Computed values

Task: estimate the r²SCAN result for In3Ag2Co2Sb3 [P3m1] (-2.4% strain applied along the [1-100] axis).
Answer: volume per atom 21.2 Å³ per atom

Q: What does HISS give for TiSiGe [Amm2] (-1.5% biaxial strain in the (010) plane)?
A: The volume per atom is 14.4 Å³ per atom.

Q: What does PBEsol give for ordered Si0.5Ge0.375Sn0.125 [Amm2] (at p = 2 GPa)?
A: The volume per atom is 22.2 Å³ per atom.

Q: What does PET-MAD-S 1.6 (machine-learned potential) give for Ti4NbMo3Fe4 [P2/m] (at p = 16 GPa)?
A: The volume per atom is 13.5 Å³ per atom.